{"formula": "Co-Cu-Al compound CoCuAl", "sg": "F-43m, No. 216", "case": "(110) surface plane, 7.8 Å thick film", "xc": "PBEsol", "DOS near E_F (about ±0.2 eV) [states/eV per atom]": 0.865, "degree of spin polarisation around E_F [%]": -36.97, "maximum local spin moment [μB]": 1.305}
{"formula": "CsCl-type LaHg", "sg": "Pm-3m", "case": "(110) surface, 16.6 Å film", "xc": "PBE", "DOS near E_F (about ±0.2 eV) [states/eV per atom]": 1.331}
{"formula": "BiVC2 (bismuth vanadium carbide)", "sg": "P3m1, No. 156", "case": "nanosheet, number of layers: 2", "xc": "rev-vdW-DF2", "DOS near E_F (about ±0.2 eV) [states/eV per atom]": 0.511}
{"formula": "HfTiN2 (hafnium titanium nitride)", "sg": "P4/mmm, No. 123", "case": "(110) surface plane, 8.7 Å thick film", "xc": "LDA", "DOS near E_F (about ±0.2 eV) [states/eV per atom]": 0.445}
{"formula": "AlAsIn2Sb2", "sg": "P3m1, No. 156", "xc": "r2SCAN", "DOS near E_F (about ±0.2 eV) [states/eV per atom]": 0.031}
{"formula": "(110)-oriented bcc Ta surface", "case": "13.9 Å thick film", "xc": "rSCAN", "DOS near E_F (about ±0.2 eV) [states/eV per atom]": 1.174}
{"formula": "(0001)-oriented C40 Ge2Ta surface", "case": "6.7 Å thick film", "xc": "PBE", "DOS near E_F (about ±0.2 eV) [states/eV per atom]": 0.946}
{"formula": "AlSb (aluminum antimonide)", "case": "slab cut parallel to the (110) plane, thickness: approx. 8 Å", "xc": "PBEsol", "DOS near E_F (about ±0.2 eV) [states/eV per atom]": 0.404}
{"formula": "(111)-oriented L12 Pt3Ti surface", "sg": "Pm-3m, No. 221", "case": "6.8 Å thick film", "xc": "PBEsol", "DOS near E_F (about ±0.2 eV) [states/eV per atom]": 0.687}
{"formula": "TaRu3", "sg": "Pm-3m", "case": "(111) surface, 4.5 Å film", "xc": "PBE", "DOS near E_F (about ±0.2 eV) [states/eV per atom]": 1.169}
{"formula": "TiWTaC3", "sg": "P3m1", "case": "(11-20) surface, 9.2 Å film", "xc": "PBEsol", "DOS near E_F (about ±0.2 eV) [states/eV per atom]": 0.388}
{"formula": "(0001)-oriented C40 Si2Ta surface", "sg": "P6422, No. 181", "case": "8.8 Å thick film", "xc": "r2SCAN", "DOS near E_F (about ±0.2 eV) [states/eV per atom]": 0.699}